DFT results

| compound | system | theory | remark | result |
|---|---|---|---|---|
| gaseous Co(dmap)2 | dmap: 1-dimethylamino-2-propoxo | PBE0-D3(BJ) | - | μ 0.18 D; energy of the highest-lying occupied molecular orbital -5.16 eV; calculated ΔE_HOMO-LUMO 4.95 eV; zero-point energy (ZPE) 912.4 kJ/mol; S°_298 550 J/(mol K); wavenumber of the strongest IR-active mode in the harmonic approximation 3016 cm-1 |
| gaseous Mg(NH2)(NEt2) | name: amido(diethylamido)magnesium | ωB97M-V without VV10//ωB97X-D3(BJ) | - | molecular dipole moment 0.27 D |
| K + Ca system (two neutral atoms in free space) | lowest-energy state found, μ > 0 for Ca(δ+) polarity | scalar-relativistic r²SCAN | - | dipole moment at R = 1.1 Å 0.06 D; dipole moment at R = 1.2 Å 0.18 D; dipole moment at R = 1.3 Å -0.03 D; dipole moment at R = 1.4 Å -0.33 D; dipole moment at R = 1.5 Å -0.73 D; dipole moment at R = 1.6 Å -1.18 D |
| gaseous Sn(tfac)2 | tfac: trifluoroacetylacetonato | PBE0-D3(BJ) | - | μ 0.07 D; energy of the highest-lying occupied molecular orbital -7.43 eV; calculated ΔE_HOMO-LUMO 5.33 eV; zero-point energy (ZPE) 470.4 kJ/mol; S°_298 650 J/(mol K); wavenumber of the strongest IR-active mode in the harmonic approximation 1682 cm-1 |
| gaseous GeMe3(NCO) | name: (isocyanato)trimethylgermane | ωB97M-V without VV10//ωB97X-D3(BJ) | - | molecular dipole moment 4.06 D |
| gaseous Ir(MeCp)(chd) | chd: 1,3-cyclohexadiene | PBE0-D3(BJ) | - | μ 1.13 D; energy of the highest-lying occupied molecular orbital -5.67 eV; calculated ΔE_HOMO-LUMO 5.47 eV; zero-point energy (ZPE) 624.0 kJ/mol; S°_298 450 J/(mol K); wavenumber of the strongest IR-active mode in the harmonic approximation 3030 cm-1 |
| Pt + Pb system (two neutral atoms in free space) | lowest-energy state found, μ > 0 for Pb(δ+) polarity | scalar-relativistic r²SCAN | - | dipole moment at R = 1 Å 1.21 D; dipole moment at R = 1.1 Å 0.82 D; dipole moment at R = 1.2 Å 1.04 D; dipole moment at R = 1.3 Å 1.06 D; dipole moment at R = 1.4 Å 1.18 D; dipole moment at R = 1.5 Å 1.18 D |
| gaseous HfCp(OEt)3 | - | PBE0-D3(BJ) | - | μ 1.32 D; energy of the highest-lying occupied molecular orbital -6.94 eV; calculated ΔE_HOMO-LUMO 6.70 eV; zero-point energy (ZPE) 771.9 kJ/mol; S°_298 619 J/(mol K); wavenumber of the strongest IR-active mode in the harmonic approximation 1205 cm-1 |
| gaseous AlH2(NiPr2) | name: (diisopropylamido)dihydridoaluminium | ωB97M-V without VV10//ωB97X-D3(BJ) | - | molecular dipole moment 1.32 D |
| gaseous Au(PH3) | name: (phosphine)gold | ωB97M-V without VV10//ωB97X-D3(BJ) | - | molecular dipole moment 3.92 D |
| gaseous AgCl(PH3) | - | PBE0-D3(BJ) | - | μ 8.38 D; energy of the highest-lying occupied molecular orbital -7.16 eV; calculated ΔE_HOMO-LUMO 6.00 eV; zero-point energy (ZPE) 73.4 kJ/mol; S°_298 317 J/(mol K); wavenumber of the strongest IR-active mode in the harmonic approximation 996 cm-1 |
| gaseous RuO3(NH2NH)(OH) | - | ωB97X-D3(BJ) | a species has a lower, rearranged form | molecular dipole moment 5.53 D |
| gaseous CpH | - | PBE0-D3(BJ) | - | permanent dipole moment 0.50 D; highest occupied molecular orbital (HOMO) level -6.36 eV; calculated E_LUMO − E_HOMO 5.82 eV; zero-point energy (ZPE) 243.7 kJ/mol; absolute entropy at 298 K and standard pressure 273 J/(mol K) |
| gaseous CI4 | name: tetraiodomethane | ωB97M-V without VV10//ωB97X-D3(BJ) | - | molecular dipole moment 0.00 D |
| gaseous Ni(CO)2(thf) | name: dicarbonyl(tetrahydrofuran)nickel | ωB97M-V without VV10//ωB97X-D3(BJ) | - | molecular dipole moment 6.35 D |
| gaseous TaF5(AsH3) | - | PBE0-D3(BJ) | - | μ 3.80 D; energy of the highest-lying occupied molecular orbital -9.37 eV; calculated ΔE_HOMO-LUMO 7.55 eV; zero-point energy (ZPE) 92.9 kJ/mol; S°_298 427 J/(mol K); wavenumber of the strongest IR-active mode in the harmonic approximation 648 cm-1 |